Calculated properties

Ba3BiSnO4 (space group P4/nmm), spin-unpolarized; r²SCAN; mass density: 6.87 g/cm³; atomisation energy per atom: 4.78 eV per atom; total density of states (TDOS) at E_F: 0.147 per eV per atom
VO (vanadium(II) oxide) (space group Pmmn), double counting: following, kelvin: 600; PBEsol+DMFT at 600 K, paramagnetic; energy gap from paramagnetic DMFT: 2.3 eV; max. long-lived local moment m_z (DMFT, PM phase): 2.90 μB; largest unscreened (instantaneous) local moment along one axis within DMFT: 2.94 μB
Tl2HgSnTe4 (space group I-42m); r2SCAN+rVV10; mass density: 7.90 g/cm³; energy above the convex hull of competing phases: -17 meV per atom; atomisation energy per atom: 2.66 eV per atom
In5C3 (space group P-3); r²SCAN; atomic volume: 21.4 Å³/atom
Hg2Zn3O5 (space group P-3m1); r2SCAN+rVV10; magnetic moment: 0.00 μB/atom
TaCo3Ru4 (space group P-6m2); r²SCAN; atomic volume: 13.1 Å³/atom
KFePdF6 (space group I4/mmm); r2SCAN+U; atomic volume: 15.2 Å³/atom
Ba3Sc2Cr2Si2O5 (space group I4/mmm); SCAN (remark: the magnetic order is undecided); maximum local magnetic moment: 3.02 μB; saturation magnetization: 0.28 T; abs(P(E_F)): 100 %; energy of the lowest non-ferromagnetic order relative to the ferromagnetic state: 0.0 meV per magnetic atom
Cu7O3(AsO4)F5 (space group Fdd2); r²SCAN; magnetic moment: 0.00 μB/atom
LaVAl2 (space group R-3m), spin-unpolarized; r²SCAN; calculated band-gap energy: 0.00 eV
RuV2O7 (space group C2/m); r2SCAN+rVV10; atomic volume: 13.5 Å³/atom
Mn2GeVTe2 (space group Cmcm); r2SCAN+rVV10; maximum local magnetic moment: 3.95 μB; saturation magnetization: 0.96 T; abs(P(E_F)): 11 %; energy of the lowest non-ferromagnetic order relative to the ferromagnetic state: 29 meV per magnetic atom
ZnNiSb2O5 (space group P1); r2SCAN+U+rVV10; calculated minimum vertical gap between the valence and conduction bands: 2.31 eV
AuGeNbO5 (space group R-3m); r²SCAN; heat of formation: -1.65 eV per atom
BaLa2Ga2As4 (space group P21/c); r²SCAN; heat of formation: -1.23 eV per atom
Mn5PdPt4 (space group P4/m), (210) facet; r²SCAN; work function Φ: 4.26 eV